Compound	Symmetry	System	Theory	Remark	Result
tetragonal PtAg8 (411) surface	I4/mmm, tetragonal	-	DFT-r2SCAN	-	vacuum work function 4.34 eV
monoclinic Na4CdO3	Cc, monoclinic	-	HSE06, with r2SCAN's spin-orbit correction	-	calculated band gap energy Eg of the photodiode material 2.36 eV
MgIn2N2	R-3m	-	rev-vdW-DF2	-	E_form -0.28 eV/atom
YB2C2	P4/mbm	-	optB86b-vdW	-	theoretical density 4.41 g cm⁻³; decomposition energy ΔEd (compound minus competing phases) -32 meV per atom; density of states at the Fermi level 0.18 per eV per atom
trigonal HfSeS (11-20) surface	P3m1, trigonal	-	r2SCAN+rVV10	-	E_surf 1.00 J/m^2
tetragonal LaOF	P4/nmm, tetragonal	-	DD-RSH-CAM with spin-orbit coupling	-	calculated band gap 8.06 eV
orthorhombic Ca2Sb2O7	Imma, orthorhombic	-	ensemble Monte Carlo (on r2SCAN's valleys corrected by HSE06)	-	peak drift velocity vp of electrons 2.189 10⁷ cm/s; E-field to attain 90% of max. electron velocity 470 kV/cm; longitudinal electron mobility (∥ E, Monte Carlo) 110 cm² V⁻¹ s⁻¹; mean electron energy ⟨E⟩ (F = 100 kV/cm) 0.049 eV; average electron velocity over the first 50 nm at 100 kV/cm 0.76 10⁷ cm/s; electron drift velocity at 100 kV/cm 0.80 10⁷ cm/s
tetragonal Hg4CdTeSe4	I-4m2, tetragonal	-	DFT-HSE06	-	net magnetization 0.00 Bohr magnetons per atom
Ba2Bi	I4/mmm	(110) surface	r2SCAN+rVV10	perhaps lowered by a distortion	E_surf 0.45 J/m^2
Ba3As2P	P-62m	(11-20) surface	DFT-r2SCAN	may be polar	E_surf 0.69 J/m^2
monoclinic Ag2HgSiSe2S2	C2, monoclinic	-	DFT-HSE06	-	calculated minimum direct band gap 1.54 eV; calculated band gap with SOC 1.37 eV
triclinic AgRu2V3O12	P-1, triclinic	-	r2SCAN+U	-	E_form -1.73 eV/atom